Simulation summary

crystal, system, method, remark, absolute IR intensity A per cell (E-field perpendicular to the surface) [km/mol]
α-cristobalite SiO₂(101) with a single-silanol density of 4.9 nm⁻², "band of the Si-O stretch of OH bonded to Hf and Si (one mode per cell) at the reacting site after the step O-Hf(OMe)3* + H2O → O-Hf(OH)(OMe)2* + MeOH (earlier: Hf(OMe)4 monomer binds at O-H and loses OMe as MeOH), 1.6 nm² cell", DFT-PBEsol, not checked against measurements; the product may have lower forms, 53